Calculated properties

Q: What does LAK on r2SCAN geometries give for an O atom (bonded to 3 In and 1 Zn at 1.92 to 2.48 Å) in amorphous mixed oxide of indium, gallium and zinc in the atomic proportions 5:1:3 (sample 2, generated by quenching, no defect introduced) (remark: such values missed their lab check; a learned potential made the glass)?
A: The C_Q(¹⁷O) is 2.62 MHz.

Task: estimate the PBEsol ΔSCF on r2SCAN+rVV10 geometries result for a C atom (bonded to 3 H and N; one of 6 alike) of intact adsorbed HfCp(NMe2)3 on amorphous InGaZnO₄ with 6.9 OH groups/nm² (coverage = 0.86/nm2) (remark: its lab check passed, but had no case like this; one small patch, and a learned potential made the glass; the surface is metastable, as it has a lower form).
Answer: C 1s core-level binding energy (CLBE, from the surface's pre-adsorption vacuum level, aligned to one measured peak) 290.29 eV

Q: What does r2SCAN give for a Zn atom (bonded to 4 O; 3.89 Å from the defect) at an O vacancy holding two H (charge +2; as one H on metal and a hydroxyl; the missing O was bonded to 1 Ga and 3 Zn; nearest metals Ga at 1.7 Å, Zn at 2.0 Å, Zn at 2.1 Å, Zn at 2.4 Å and Ga at 3.3 Å) in amorphous mixed oxide of indium, gallium and zinc in the atomic proportions 1:3:6 (remark: not checked against measurements; a learned potential made the glass; includes a lasting rearrangement of the glass; without the cell's charged background, about 0.2 eV higher per unit of positive charge; with the core hole its sign may differ)?
A: The initial-state Zn 1s core-level shift (CLS) from the mean Zn binding energy in the defect-free film is 0.36 eV and the Zn 1s BE shift (initial state only, same atom, defective minus pristine) is 0.22 eV.

Q: What does r2SCAN on HSE06 geometries give for Pt_Zn in zinc oxide (charge state +1, total spin 1/2, point group approx. Cs)?
A: The combined contribution of all oxygen atoms to the net spin magnetisation is 0.39 electrons, the combined contribution of all platinum atoms to the net spin magnetisation is 0.56 electrons and the combined contribution of all zinc atoms to the net spin magnetisation is 0.05 electrons.

Task: estimate the DD-r2SCAN result for Se_N in β-silicon nitride (N sublattice position coordinated by 3 Si atoms, mean separation 1.73 Å, total spin magnetization 1 μB (charge state 0), 0 μB (charge state -1)) (remark: one charge is never the lowest (negative U); such values missed their lab check).
Answer: E_rel (q = 0, from the q = -1 geometry) 1.32 eV, Huang–Rhys S of the final charge state 0 after a vertical transition at the geometry of charge state -1 28, effective phonon energy ħΩ in charge state 0, along the 0/-1 configuration coordinate 42 meV, E_rel (q = -1, from the q = 0 geometry) 1.43 eV, Huang–Rhys S of the final charge state -1 after a vertical transition at the geometry of charge state 0 28 and effective phonon energy ħΩ in charge state -1, along the 0/-1 configuration coordinate 47 meV

Q: What does RPBE give for a single adatom of W on the Ru(0001) substrate capped with one pseudomorphic Ir layer (remark: not checked against measurements; the added element's arrangement is assumed)?
A: The activation energy for adatom hopping along the easiest direction is 0.677 eV.

Task: estimate the transition-state theory on optB88-vdW//r2SCAN+rVV10 result for Hf(NO3)4 adsorbed on a full inhibitor layer of acetic acid (bound by AcOH + OH* → C2H3O2* + H2O; 3.4 per nm²), less one molecule per cell, on amorphous SiO₂ with 4.1 OH/nm² (1.45 nm² supercell, gas pressure 10 Pa) (remark: not checked against measurements; one patch of a glass that a learned potential made; the slab has a lower form; with estimated vibrations).
Answer: log10 of the equilibrium fractional coverage of the molecular (non-dissociated) precursor state at 250 °C, ignoring its reactions -1.6

Task: estimate the transition-state theory with Eckart tunneling on PBE0-D3(BJ)//ωB97X-D3(BJ) result for the gas-phase abstraction SiHCl3 + O → SiCl3 + OH.
Answer: log10(k∞/cm³ molecule⁻¹ s⁻¹) at 100 °C -10.1, log10(k∞/cm³ molecule⁻¹ s⁻¹) at 200 °C -10.3, log10(k∞/cm³ molecule⁻¹ s⁻¹) at 300 °C -10.5 and log10(k∞/cm³ molecule⁻¹ s⁻¹) at 400 °C -10.5

Q: What does a mean-field microkinetic model on RPBE//rev-vdW-DF2 (worse than guessing on published processes) give for thermal ALD of NiAl on Al/Ni-terminated NiAl(110) from NiCp(NO), then Al(CH3)3, then H2 (doses: 10 Pa for 2 s then 100 Pa for 10 s then 100 Pa for 10 s, with 5 s purges) (remark: this model missed its lab check; the model has no sink for the precursor's carbon, so any that stays limits growth; saturation is unsure, as dense layers rebuild the surface; the cycles deposit an excess of the co-reactant's metal, with solid Al2O3 favoured; the co-reactant alone keeps depositing its own metal; not yet steady)?
A: The net Al gain per ALD cycle at a substrate temperature of 400 °C is 1.1 atoms/nm² and the net Ni gain per ALD cycle at a substrate temperature of 400 °C is 0.040 atoms/nm².

Q: What does RPBE on rescaled r2SCAN geometries give for O trapped at a vacancy of Ru in RuAl (Pm-3m) (O next to 2 Al and 3 Ru, including the vacancy's formation, O taken from O2 gas, removed Ru referred to the pure element) (remark: not checked against measurements)?
A: The solution energy without ZPE correction is 0.36 eV and the dissolution energy with r2SCAN zero-point correction is 0.40 eV.

Q: What does scalar-relativistic LDA give for the Sn + Te system (two neutral atoms in free space) (lowest-energy electronic solution found, vs. two non-interacting atoms) (remark: not checked against measurements)?
A: The potential energy of interaction with the atoms 0.35 Å apart is 9480.6 eV, the potential energy of interaction with the atoms 0.4 Å apart is 6621.9 eV, the potential energy of interaction with the atoms 0.45 Å apart is 4806.5 eV, the potential energy of interaction with the atoms 0.5 Å apart is 3562.5 eV, the potential energy of interaction with the atoms 0.6 Å apart is 2014.7 eV and the potential energy of interaction with the atoms 0.7 Å apart is 1177.7 eV.

Q: What does r2SCAN-D4/SMD//B3LYP-D4 with no outer waters give for the aqueous conversion of [Fe(NH2OH)2(H2O)4]³⁺ (octahedral, sextet, ligand bound by 2 O on N, protonated at amine N ×2) to [Fe(NH2OH)2(H2O)5]³⁺ (capped octahedral, sextet, ligand bound by 2 O on N, protonated at amine N ×2) (balanced by liquid water; ligand, in any protonation state: hydroxylamine) (remark: not checked against measurements)?
A: The standard free energy change ΔG° at 25 °C is 31.0 kJ mol⁻¹.

Q: What does r2SCAN on r2SCAN+rVV10 geometries give for a C atom (bonded to 3 H and Si; one of 3 alike) of intact adsorbed SiHMe3 on Mo(110) surface with a 1/2 ML (2×1) oxygen overlayer in threefold sites (coverage = 0.89/nm2) (remark: at best metastable, as a reacted form is lower; the hole is probably overscreened in this small cell)?
A: The Bader charge on C in the core-hole state, including the charge of the hole is -1.42 e and the extra electrons in the adsorbate's Bader volumes with the core hole relative to the ground state (overestimate of charge transfer) is 0.26.

Q: What does binary-encounter-Bethe (BEB) theory on Hartree-Fock orbitals with an ωB97M-V threshold give for gaseous P(OEt) (name: ethoxophosphorus) (remark: not checked against measurements)?
A: The electron-impact ionisation rate coefficient for Maxwellian electrons at kT = 2 eV is 4e-16 m³/s, the electron-impact ionisation rate coefficient for Maxwellian electrons at kT = 3 eV is 2.5e-15 m³/s, the electron-impact ionisation rate coefficient for Maxwellian electrons at kT = 5 eV is 1.4e-14 m³/s and the electron-impact ionisation rate coefficient for Maxwellian electrons at kT = 10 eV is 7e-14 m³/s.

Task: estimate the ωB97M(2)//PBE0-D3(BJ) result for the gas-phase reaction Sc(Me-amd)3 → Sc(Me-amd)2(CH3) + CH3NCNCH3 (Me-amd: N,N'-dimethylacetamidinate) (remark: not checked against measurements).
Answer: enthalpy of reaction at 298 K 282.7 kJ mol⁻¹

Q: What does ωB97M-V//ωB97X-D3(BJ) give for the gas-phase dissociation GaBr3(thf)⁺ → GaBr3 + THF⁺ (thf: tetrahydrofuran) (remark: not checked against measurements)?
A: The E_diss at 0 K is 1.12 eV.

Task: estimate the BEEF-vdW on rev-vdW-DF2 geometries result for an ordered monolayer of the phosphonic acid C6H7O3P (R-PO(OH)2 → RPO3H* + ½ H2, R = phenyl) on bare Cu(100) surface (4.51 molecules/nm², 2 per cell) (remark: this kind of calculation missed its lab check; such changes were mostly too negative).
Answer: WF shift vs. uncoated substrate -1.59 eV

Q: What does r2SCAN give for interstitial C near the interface of SiO2 on 4H-SiC(11-20) (2.2 Å into the amorphous SiO2 from interface 1, bonded to 1 O + 1 Si at charge +2, bonded to 1 O + 2 Si at charge -2) (remark: one site in one model; one charge is only metastable; includes a wider rearrangement of the stack; the same calculation in HSE06 missed its lab check)?
A: The (0/-1) charge transition level above the VBM of 4H-SiC is 2.93 eV.

Q: What does TASK on r2SCAN+rVV10 geometries give for a (001)-oriented ferroelectric PbTiO₃ film (P4mm) sandwiched between short-circuited iridium-terminated IrAl(001) electrodes (single-domain PbO-terminated slab, 17 cation layers thick, CsCl-type IrAl constrained to the slab's in-plane lattice, abrupt contacts) (remark: the same calculation in r2SCAN+rVV10 missed its lab check; the electrode is strained by up to 8.3%; sensitive to the k-mesh; includes any change in the interface's bonding)?
A: The ΔΦB for electrons (P away from electrode − P toward electrode) is 0.10 eV.

Q: What does CCSD(T)//ωB97X-D3(BJ) give for gaseous BCl3(NH3) (name: amminetrichloroboron) (remark: not checked against measurements; the ion is at best metastable; a dipole-bound anion wouldn't show in this basis)?
A: The adiabatic electron affinity EA_ad (anion fragments into a weakly bound complex) is -0.24 eV.

Q: What does r2SCAN+rVV10 give for Hf(MeCp)2Me(OMe) adsorbed on TiN(111), with a full layer of O in the places of the next N, and H on one O in three (coverage 0.62 per nm², intact) (remark: an idealized termination)?
A: The E_def,surf is 0.08 eV, the energy cost of distorting the adsorbate from its free geometry to its adsorbed geometry is 0.17 eV, the ΔE_int of the deformed adsorbate and slab is -1.53 eV and the nonlocal dispersion contribution to the adsorption energy is -0.77 eV.

Task: estimate the r2SCAN result for an O atom (bonded to 2 In and 1 Zn; to 2 In and 2 Zn without the defect; 3.11 Å from the defect) at an O vacancy (charge +2; the missing O was bonded to 3 In and 1 Zn; nearest metals Zn at 1.9 Å, In at 2.3 Å, In at 2.4 Å, In at 2.6 Å and In at 3.4 Å) in amorphous mixed oxide of indium, gallium and zinc in the atomic proportions 3:1:2 (remark: not checked against measurements; a learned potential made the glass; includes a lasting rearrangement of the glass; without the cell's charged background, about 0.2 eV higher per unit of positive charge; with the core hole its sign may differ).
Answer: initial-state O 1s core-level shift (CLS) from the mean O binding energy in the defect-free film 0.16 eV and O 1s BE shift (initial state only, same atom, defective minus pristine) -0.31 eV

Q: What does r2SCAN with HSE06 band edges give for Ptᵢ in bixbyite indium oxide (remark: a lower state may be missing; spin-orbit coupling matters here, and is left out; less sure for a partly filled d or f shell; an unsure finite-size correction; a charge may not be stable; the host's gap may be too narrow)?
A: The (+3/+4) defect level above the top of the valence band is 1.31 eV, the (+3/+4) defect level below the bottom of the conduction band is 1.30 eV, the (+2/+3) defect level above the top of the valence band is 1.50 eV and the (+2/+3) defect level below the bottom of the conduction band is 1.11 eV.

Q: What does r2SCAN+rVV10 give for a free-standing (111) film of 5 cation layers cut from monoclinic (P21/c) Hf0.5Zr0.5O2 (Hf and Zr in alternate planes, with 4 H2O taken up on each face per 49 Å² cell) (remark: not checked against measurements; sensitive to the arrangement of H)?
A: The average cation–OH bond length for OH coordinated to 2 cations on the higher-vacuum-level face is 2.15 angstrom, the mean net charge per OH from Bader analysis (bound to 2 cations, higher-vacuum-level face) is -0.69 e, the ⟨d(H₂O–cation)⟩ for H₂O bound to 1 cation (higher-vacuum-level surface) is 2.41 angstrom and the average Bader charge of H₂O bonded to 1 cation on the surface with the higher vacuum level is 0.01 e.